At the RPA@r2SCAN level, BrRhTe (C2/m) shows a formation enthalpy of -0.6 eV atom⁻¹.

According to GGA-PBEsol, La2Ni4AlSi3 (P-4m2) has a formation enthalpy of -0.8 eV atom⁻¹.

According to GGA-PBEsol, Au2Co2GaSb (P-6m2) has a formation enthalpy of 0.1 eV atom⁻¹.

At the HSE level, As3Fe4PSe4 (P1) (ordered P1 structure with 40% unlike-atom pairs) shows a formation enthalpy of 0.0 eV atom⁻¹.

At the LDA level, ordered Ba0.5Ca0.5HfO3 (Fm-3m) shows a formation enthalpy of -3.7 eV atom⁻¹.

At the r2SCAN+rVV10 level, nitinol (R-3m) shows a formation enthalpy of -0.1 eV atom⁻¹. In the lab, TiNi (phase not stated) shows a formation enthalpy of -67.8 kJ/mol.

According to WC, NbLi7 (Fm-3m) has a formation enthalpy of 0.4 eV atom⁻¹.

At the RPA@r2SCAN level, AlNbRh2 (Fm-3m) shows a formation enthalpy of -0.6 eV atom⁻¹.

At the MACE-MPA-0 (machine-learned potential) level, MgO3Pt (P6_322) shows a formation enthalpy of -1.4 eV atom⁻¹.

At the PET-OMat-S (machine-learned potential) level, CCo2LaSi2Y (Cm) shows a formation enthalpy of -0.6 eV atom⁻¹.

At the r²SCAN level, In2Ni3 (P-3m1) shows a formation enthalpy of 0.0 eV atom⁻¹.

According to GGA-PBEsol, F6InMnV (P-31c) has a formation enthalpy of -2.4 eV atom⁻¹.